Computed values

crystal	space group	case	theory	result
HfPt5Au2	I4/mmm, tetragonal	-	DFT-r2SCAN	magnitude of e²qQ/h at the Au site 31.3 MHz; highest Au NQR frequency 15.6 MHz
cassiterite (SnO2)	-	interstitial K (K_i)	r2SCAN with HSE06 band edges	(+1/0) donor level above the valence band 2.81 eV; (+1/0) donor level below the conduction band 0.02 eV
Y2FeIrO7	Imma, orthorhombic	-	r2SCAN+U	zz component of the Ir electric-field-gradient tensor in its principal axis system 17.9 ×10²¹ V/m²; iridium electric field gradient (EFG) asymmetry parameter 0.43; magnitude of e²qQ/h at the Ir site 353 MHz; highest Ir NQR frequency 182 MHz
MnRuSi2	Pmma	-	DFT-r2SCAN	bandwidth of spin-wave excitations 189 meV; quadratic spin-wave dispersion coefficient 449 meV Å²; exchange stiffness constant 2.6 pJ/m